First-principles data

compound	system	functional	remark	lowest principal value of the elastic dipole (positive if it expands the crystal) (charge +2, Fermi level at the valence band top) [eV]	middle principal value of the elastic dipole (positive if it expands the crystal) (charge +2, Fermi level at the valence band top) [eV]	highest principal value of the elastic dipole (positive if it expands the crystal) (charge +2, Fermi level at the valence band top) [eV]
monoclinic HfO2	complex of a W substitutional on Hf and a Sn substitutional on Hf, ground-state configuration in each charge state	r²SCAN	not checked against measurements	-11.4	-5.2	2.6